Simulation summary

According to DFT-r2SCAN, the (211) surface of cubic strontium manganite (remark: may be polar) has a surface energy of 2.08 J/m2.
At the r2SCAN+rVV10 level, the (100) surface of Al7As5Se3 (Pmc2_1, no. 26) shows a surface energy of 0.70 J/m2.
At the DFT-r2SCAN level, the (11-20) surface of SrBiAlTiO6 (R3, no. 146) shows a surface energy of 1.29 J/m2.
At the DFT-r2SCAN level, the (100) surface of Sr2VO4I (Pbcm) shows a surface energy of 0.36 J/m2.
At the DFT-r2SCAN level, the (201) surface of Sm2FeRh5B2 (P4/mbm, no. 127) shows a surface energy of 1.52 J/m2.
According to DFT-r2SCAN, the (210) surface of Sr2P7Br (P2_13, no. 198) has a surface energy of 0.31 J/m2.
At the DFT-r2SCAN level, the (10-10) surface of Zr3WOs3 (R-3, no. 148) shows a surface energy of 2.58 J/m2.
At the DFT-r2SCAN level, the (01-15) surface of SrLaHf2N4 (R-3m, no. 166) shows a surface energy of 1.16 J/m2.
According to rev-vdW-DF2, the (0001) surface of CdI2-type iridium ditelluride has a surface energy of 0.40 J/m2.
According to DFT-r2SCAN, the (11-21) surface of LaNiIn (P-62m, no. 189) (spin polarization neglected) has a surface energy of 0.97 J/m2.
According to DFT-r2SCAN, the (211) surface of Cu17SiP9 (I-4m2, no. 119) has a surface energy of 0.88 J/m2.
According to DFT-r2SCAN, the (100) surface of ScTi5N3 (Imma, no. 74) has a surface energy of 1.68 J/m2.
At the r2SCAN+rVV10 level, the (001) surface of Cd14TiTe16 (P-42m) shows a surface energy of 0.39 J/m2.
According to DFT-r2SCAN, the (211) surface of Cr2NbO6 (P4_2/mnm, no. 136) has a surface energy of 1.20 J/m2.
At the DFT-r2SCAN level, the (10-14) surface of SmMoN3 (R3c, no. 161) shows a surface energy of 1.32 J/m2.
According to DFT-r2SCAN, the (115) surface of Ti4WGe5Sb5 (Fmmm, no. 69) has a surface energy of 0.88 J/m2.